First-principles data

* pristine molybdenum (110) substrate, C atom (bonded to 2 H and 2 C) of intact adsorbed Si(nPr)(OMe)3, coverage = 0.65/nm2: PBEsol ΔSCF on r2SCAN+rVV10 geometries (remark: not checked against measurements; at best metastable, as a reacted form is lower; the hole is probably overscreened in this small cell; a charge-transfer final state, so the main line may lie higher) core-level C 1s binding-energy shift (relative to C bonded to 2 H and 2 C in gaseous Si(nPr)(OMe)3, after adding the adsorbate-free surface's work function) 0.63 eV
* a shorted capacitor of polar (Pca21) HfO2 (001) between Cr(110) electrodes, 8 cation planes thick, bcc Cr strained to fit the film, abrupt single-domain model, polarization counted from cubic fluorite: r2SCAN+rVV10 (remark: not checked against measurements) bulk-averaged out-of-plane polar cation–anion offset Δz$_{bulk}$ 0.29 Å
* In$_{2}$O$_{3}$(111) (bixbyite, hydroxylated, 3.4 bridging OH/nm²), band of the antisymmetric Hf-Cl stretch of Cl bonded to Hf (mixed with the antisymmetric In-O stretch of O bonded to Hf and three In; the higher in wavenumber of 2 such; one mode per cell) at the reacting site after the step O-H* + HfCl4 → O-HfCl3* + HCl, 1.8 nm² per periodic cell: GGA-PBEsol (remark: the product may have lower forms) mean length of the bonds involved in the stretch 2.344 Å
* F adsorbed on Si-terminated ZrSi$_{2}$(021), axis convention c < a < b, Γ_F = 1.6 nm⁻², preferred site: rev-vdW-DF2 largest shift in a host atom's position 0.27 Å, strain energy in the host matrix 0.14 eV
* Si$_{30}$C$_{10}$O$_{55}$H$_{30}$ supercell representing OSG (SiCOH) with 1 terminal methyl per 3 Si, reaction Si-O + CH3OH → Si-OCH3 + H-O of one molecule with one Si-O bond, at the top of the barrier, for one 1.63 Å bond picked for a low TS, first shell of attacked Si: 4 O, of leaving O: 2 Si, angle at that O: 126°: r2SCAN+rVV10 (remark: the glass is a bond-switching model) QTAIM charge of the attacked Si center 3.26 e, Bader charge of the leaving oxygen -1.54 e, Bader charge on the O atom of the molecule -1.35 e, transferred-H Bader charge 0.66 e
* adsorbate-free Si(001)-(2x1), band of the bend of SiH bonded to C and two Si (mixed with the C-Si stretch of SiH bonded to C and two Cl; skeletal bend at C bonded to four Si; the higher in wavenumber of 2 such; one mode per cell) at the reacting site after the step SiH2Cl2(g) → SiHCl2* + H* (at the two atoms of one dimer (bare Si and bare C)), 2.4 nm² per periodic cell: r2SCAN+rVV10 (remark: not checked against measurements; the product may have lower forms) IR band intensity per simulation cell (electric field along the surface normal) 5.0 km/mol
* Pt(cyclo-CCHCHCHCH)(CH$_{3}$)$_{3}$(ads) on Pt(111): RPBE//rev-vdW-DF2 (remark: the same calculation in rev-vdW-DF2 missed its lab check; an adsorbate's ring lies on the surface, and has nearly left its metal; a pose with a barely broken bond is lower; some starts fell apart, so it may be short-lived) formation energy w.r.t. Pt(s) + CH$_{4}$(g) + H$_{2}$(g) 9.98 eV
* (101) surface of α-cristobalite SiO$_{2}$ with 4.9 Q³ silanols per nm², reaction O-BBr2* + H2O → O-BBr(OH)* + HBr (co-reactant's ligand exchange; following O-H* + BBr3 → O-BBr2* + HBr; the grafted B is bonded to one O of the surface), A$_{cell}$ = 1.63 nm²: rev-vdW-DF2//r2SCAN+rVV10 (remark: not checked against measurements) E$_{ads}$ before reaction (negative = bound) -1.06 eV, energy of the separated products relative to the separated reactants -0.56 eV, ΔE$_{rxn}$ (separated reactants → separated products, best site found) -0.69 eV, ΔE (separated reactants → adsorbed products, before desorption) -0.94 eV, gaseous product desorption energy 0.38 eV
* H-saturated Ge(110) (one H bonded to each top Ge atom) after 2.2 HCl per nm² have been adsorbed, 1.36 nm² slab cell: rev-vdW-DF2//r2SCAN+rVV10 (remark: a rebuilt layer, which a real surface needn't reach; r2SCAN+rVV10 missed its lab check on level shifts) vacuum level offset between the modified and unmodified surfaces (modified minus unmodified), referenced to the bulk-like region of the slab 0.54 eV
* amorphous InGaZnO_x (In/Ga/Zn molar ratio 2/3/1), In atom (bonded to 5 O; 3.96 Å from the defect) at interstitial H (charge -1; as a hydroxyl; nearest metals In at 2.3 Å, Ga at 2.5 Å, Ga at 2.6 Å, Ga at 2.7 Å and Zn at 3.0 Å): r2SCAN meta-GGA (remark: not checked against measurements; a learned potential made the glass; metals trap two of the electrons, and in HSE06 such forms are almost never as stable as charge +1; includes a lasting rearrangement of the glass; without the cell's charged background, about 0.2 eV higher per unit of positive charge; with the core hole its sign may differ) initial-state In 1s binding energy relative to the average for indium in the defect-free film 0.45 eV, In 1s binding energy shift in the initial-state approximation, relative to the same atom without the defect 0.06 eV
* GaN, $\mathrm{Li_{Ga}}$–$\mathrm{Sc_{Ga}}$, charge -2, Cs symmetry, local vibrational mode: the 2nd highest of 9, mostly of atoms other than the defect's Li: HSE06 at r2SCAN's lattice (remark: may lie within the host's longitudinal optical band) harm. freq. 764 cm-1
* N on O's site near the interface of Al2O3 on Al0.25Ga0.75N(0001), 1.1 Å into the amorphous Al2O3 from interface 2, the N face, (000-1), of Al0.25Ga0.75N against Al2O3, at a site bonded to 3 Al: HSE06 hybrid DFT (remark: one site in one model; shallow levels aren't counted) lowest-energy charge state with the Fermi level at the Al$_{0.25}$Ga$_{0.75}$N valence band edge 1 e, thermodynamically stable charge state at E$_{F}$ = E$_{CBM}$ in Al$_{0.25}$Ga$_{0.75}$N -1 e
* trigonal Al$_{3}$Ni$_{2}$ in P$\bar{3}$m1, free-standing [0001] nanowire (d = 1.06 nm), 32-atom Al$_{19}$Ni$_{13}$ repeat unit: PBEsol on rescaled r2SCAN geometries density of states at the Fermi level 0.641 states/(eV atom)
* amorphous Ga-Zn mixed oxide with a molar Ga-to-Zn ratio of 1:5, O atom (of a hydroxyl; neighbours Ga at 1.93 Å (which has 4 O), Zn at 2.13 Å (4 O), Zn at 2.19 Å (4 O); H at 0.993 Å; 0.99 Å from the defect) at interstitial H (charge +1; as a hydroxyl; nearest metals Zn at 2.4 Å, Ga at 2.5 Å, Zn at 2.6 Å, Ga at 2.6 Å and Zn at 2.8 Å), spectral broadening 1 eV, measured ZnO peak used as the energy calibration standard: LAK with a full core hole on r2SCAN geometries (remark: not checked against measurements; a learned potential made the glass) O K-edge XANES peak height (absolute cross section, peak 1 of 2) 1.54 Mb, σ$_{peak}$ (O K-edge, 2nd of 2 peaks) 0.35 Mb
* monoclinic HfO$_{2}$ in P2$_{1}$/c, $\mathrm{Ca_{Hf}}$–$\mathrm{v_{O}}$, charge +1, spin 1/2, on the O site with 3 Hf at a mean 2.08 Å, about C1 symmetry, nucleus: Ca with 6 O at 2.20 to 2.32 Å, part of the defect, 2.26 Å from the atom with the most spin: DD-PBE0 on HSE06 geometries (remark: this charge is never the stable one) C$_{Q}$(⁴³Ca) -6.34 MHz, N↑ − N↓ in the atom's Voronoi cell -0.001 electrons
* isolated H$_{2}$O molecule on unsupported graphene perforated by a one-ring, six-atom pore: rev-vdW-DF2 on r2SCAN+rVV10 geometries (remark: r2SCAN+rVV10 missed its lab check on the few such cases measured; the molecule can also react with the sheet) energy of physisorption (negative if energetically favourable) -0.257 eV
* a free-standing (001) film of 6 cation layers cut from polar orthorhombic (Pca21) ZrO2, polar axis c, 1×2 cell, with 2 × (OH⁻ added on the positive face and H⁺ added on the negative face), doped with 2 Sm for Zr and 1 O vacancy per 53 Å² cell, dopants in the middle layers: r2SCAN on r2SCAN+rVV10 geometries (remark: not checked against measurements; the doped film is only metastable; includes a rearrangement of a face) E$_{sol}$(Sm), bixbyite Sm$_{2}$O$_{3}$ consumed, monoclinic ZrO$_{2}$ released -0.065 eV per Sm
* amorphous-phase Ga$_{2}$O$_{3}$, O atom (neighbours Ga at 1.86 Å (which has 4 O), Ga at 1.92 Å (3 O), Ga at 1.92 Å (5 O); 3.08 Å from the defect) at an O vacancy holding one H (charge -1; as H on metal; the missing O was bonded to 3 Ga; nearest metals Ga at 1.5 Å, Ga at 1.8 Å, Ga at 2.2 Å, Ga at 3.3 Å and Ga at 3.4 Å): r2SCAN ΔSCF (remark: not checked against measurements; a learned potential made the glass; metals trap two of the electrons; without the cell's charged background, about 0.2 eV higher per unit of positive charge) ΔBE(O 1s) relative to the O mean in the defect-free film -0.26 eV
* the transition state for diffusion of O into the W(100) surface, 1.2 O atoms/nm², between its most stable site up to 2.15 Å deep and that 2.15 to 4.3 Å deep: rev-vdW-DF2 largest shift in a host atom's position 0.45 Å, strain energy in the host matrix 1.78 eV
* α-Al$_{2}$O$_{3}$ in R$\bar{3}$c, $\mathrm{Ta_{i}}$, spin magnetic moments of 1 and 2 μB in charge states 0 and -1, respectively, metastable in charge state 0: DD-r2SCAN (remark: one charge is never the lowest (negative U); the spin is unsure; one vibration describes it poorly; from an extrapolated curve; such values missed their lab check) dimensionless Huang–Rhys coupling constant S for the defect relaxing in charge state -1 from its charge 0 geometry 53
* reaction Pt(CO)* → Pt* + CO* on Si-terminated PtSi(011) (axes b < a < c) precovered with 12.7 Pt per nm², slab cell with a surface area of 1.58 nm²: optB88-vdW//rev-vdW-DF2 (remark: the same calculation in rev-vdW-DF2 missed its lab check on clean surfaces' barriers; the surface itself rearranges; the layer rearranges into a lower form than its reference; the layer has a lower arrangement that the search missed; the barrier may be too high, as the path starts above the reactants' lowest state; counts from the reactant's rearranged layer; the top may be too high, as its layer is in a higher form than the reactant's; the layer is metastable) activation energy (E$_{a}$) relative to the adsorbed reactant state 0.85 eV
* a shorted capacitor of tetragonal (P4mm) KNbO3 (001) between Co-ended CoAl(001) electrodes, 16 cation planes thick, ending in NbO2 below and KO above, CsCl-type CoAl strained to fit the film, abrupt single-domain model, polarized toward the top interface, at the interface that the polarization points toward: r2SCAN+rVV10 (remark: not checked against measurements) O(film)–Co(electrode) contacts per unit interface area 6.3 per nm², shortest distance from a film oxygen atom to an electrode cobalt atom 1.94 Å, avg. contact length, film O to electrode Co 1.94 Å, K(film)–Co(electrode) contacts per unit interface area 31.7 per nm², shortest distance from a film potassium atom to an electrode cobalt atom 2.39 Å, avg. contact length, film K to electrode Co 3.30 Å
* amorphous InGaZnO_x (In/Ga/Zn molar ratio 4/1/1), O atom (bonded to 3 In and 1 Zn; 2.49 Å from the defect) at an O vacancy with one H 4.2 Å away (charge -1; as H on metal; the missing O was bonded to 1 In and 2 Ga; the metals nearest to the vacant site are Zn at 1.7 Å, In at 1.8 Å, In at 2.3 Å, In at 2.4 Å and Ga at 3.5 Å): r2SCAN meta-GGA (remark: such values missed their lab check; a learned potential made the glass; metals trap two of the electrons, and in HSE06 such forms are almost never as stable as charge +1) C_Q (e²qQ/h) of ¹⁷O 1.79 MHz, EFG tensor asymmetry 0.40
* GaP, $\mathrm{O_{P}}$–$\mathrm{Si_{Ga}}$, charge 0, atom: O with 1 Si at 1.62 Å and 1 Ga at 1.97 Å, part of the defect: r2SCAN ΔSCF (remark: such values missed their lab check; one k-point can split like atoms by about 0.3 eV) ΔE$_{B}$(O 1s) relative to O_P (q = +1) -0.51 eV, initial-state O 1s binding-energy shift with respect to the O_P defect with charge +1 -1.07 eV, final-state screening term in ΔE$_{B}$(O 1s) relative to O_P(q = +1) 0.56 eV